DFT results

Crystal, Symmetry, System, Method, Result
copper indium antimonide (CuIn4Sb), "C2/m, no. 12", in the unit cell of AgIn4Sb, HSE06, theoretical bandgap energy 0.0 eV
NaAg3SiSe4, P-43m, -, GW (G₀W₀@HSE06), theoretical bandgap energy 2.1 eV
cobalt aluminum germanide (Co3Al2Ge), "Cmmm, no. 65", -, r²SCAN+rVV10, formation energy from the elements -0.4 eV/atom
Zn-Ag compound Zn5Ag, "P4/mmm, no. 123", -, LDA, electronic density of states near the Fermi level (within about 0.2 eV) 0.270 states/eV per atom